DFT results

threefold-coordinated Si atom with one dangling bond and three Si neighbours, near the interface between HfSiO₄ and Si(001), 0.6 Å into the Si from interface 1, the upper (001) face of Si against HfSiO4, total charge 0, reaction: Si-H + HCl → Si-Cl + H2 by HISS (remark: one path at one site in one model; not checked against measurements) => energy of the initial state relative to the neutral passivated site alone and HCl in the gas 0.94 eV, energy of the transition state relative to the neutral passivated site alone and HCl in the gas 1.46 eV, energy of the final state relative to the neutral passivated site alone and HCl in the gas 0.19 eV, reaction energy from separated reactants to separated products 0.04 eV
a Si dangling bond (backed by three O) near the interface of SiO2 on Si0.75Ge0.25(110) strained to Si, 4.3 Å into the amorphous SiO2 from interface 2, total charge 0, reaction: Si-H + HCl → Si-Cl + H2 by r2SCAN+rVV10 (remark: one path at one site in one model; the reactants have a lower arrangement; not checked against measurements) => energy of the initial state relative to the neutral passivated site alone and HCl in the gas 0.68 eV